Simulation summary

With optB88-vdW//r2SCAN+rVV10, we obtain for the reaction O-H* + HfCp2Cl2 → O-Hf(C5H5)Cl2* + CpH (HfCp2Cl2 = dichlorobis(cyclopentadienyl)hafnium) on SiOCH model surface of methylated a-SiO₂ (2.8 Si-CH₃/nm², 1.4 OH/nm²) (1.45 nm² cell) (remark: not checked against measurements; one patch of a glass that a learned potential made; the slab may have a lower form) a reaction energy (from the separated reactants to the adsorbed products) of -1.22 eV, a reaction energy (from the separated reactants to the separated products) of -0.71 eV, a reaction energy (from the separated reactants to the separated products, with the surface annealed) of -0.84 eV and a desorption energy of the gaseous product of 0.51 eV.

With rev-vdW-DF2, we obtain for the reaction SiClOH* → OH* + SiCl* on Si-terminated tetragonal MoSi2(112) (remark: this method missed its lab check; the surface itself rearranges) an activation barrier from the adsorbed reactant of 0.43 eV.

Calculations on an O vacancy in amorphous Ga-Zn oxide (Ga:Zn = 1:1) (162-atom sample no. 5) with HSE06 (remark: a learned potential made the glass; not checked against measurements; a lower path may be missing) yield a long-range migration barrier from the deepest site (charge +2) of 1.70 eV.

Calculations on the reaction [Ru(H₂O)₆]³⁺ + S₂O₃²⁻ ⇌ [Ru(S₂O₃)(H₂O)₅]⁺ + H₂O in aqueous solution (ligand, in any protonation state: thiosulfate) with PBE0-D3(BJ)/SMD//B3LYP-D4 with no outer waters (remark: the same calculation in ωB97M-V/SMD missed its lab check; the method's mean absolute error on like measurements is 8.8 log units) yield a log10 of the binding constant at 25 °C of 32.3.

Calculations on the ZrCl₄/α-Al₂O₃(0001) adsorption system, bare surface (coverage 0.73 per nm², intact) with RPA+rSE@PBEsol//r2SCAN+rVV10 (remark: not checked against measurements) yield an adsorption energy (negative if bound) of -4.37 eV.

Calculations on interstitial Cu in zinc-blende BP (F-43m) (charge +1) with r2SCAN yield an on-site force constant of Cu (in any direction) of 8.9 eV/Å².

With PBEsol ΔSCF on r2SCAN+rVV10 geometries, we obtain for a C atom (bonded to 3 H and C; one of 3 alike) of intact adsorbed tBuCOOH on clean Ru(0001) surface (coverage 0.99 per nm²) (remark: not checked against measurements; the hole is probably overscreened in this small cell; a charge-transfer final state, so the main line may lie higher) a core-level C 1s binding-energy shift (relative to C bonded to 3 H and C in gaseous tBuCOOH, after adding the adsorbate-free surface's work function) of -0.03 eV.

Calculations on a single gas-phase pair of neutral B and Ca atoms (lowest electronic state found, head-on collision, by centre-of-mass energy) with scalar-relativistic r2SCAN (remark: not checked against measurements) yield a distance of closest approach (at 1000 eV) of 0.302 Å and a distance of closest approach (at 3000 eV) of 0.1757 Å.